{"formula": "Nb4Cr4Sn", "sg": "Imm2", "xc": "vdW-DF3-opt1", "remark": "doubtful: it includes the strain energy of another functional's geometry", "Nb8Sn–Cr8Sn mixing energy (I4/mmm endmembers as reference) [meV per atom]": 57.30}